Calculated properties

We ran optB88-vdW//rev-vdW-DF2 on the reaction Ru(PhEt)(chd)* → Ru(cyclo[CH2CHCHCHCHCH])(PhEt)* + H* on Ru(10-15) (PhEt: ethylbenzene, chd: 1,3-cyclohexadiene) (remark: the same calculation in rev-vdW-DF2 missed its lab check; a bond is so stretched that an adsorbate may be little more than its pieces) and found that its activation barrier from the adsorbed reactant is 0.32 eV. We ran rev-vdW-DF2 on SiF4(a) → SiF3(a) + F(a) on the Mo(110) surface with a preadsorbed silicon density of 14.3 atoms/nm² (1.12 nm² surface supercell) (remark: this method missed its lab check on clean surfaces' barriers) and found that its activation barrier from the adsorbed reactant is 0.89 eV, its reverse activation barrier from the separately adsorbed products is 1.07 eV and its energy of the transition state relative to the gas-phase reactant is 0.67 eV.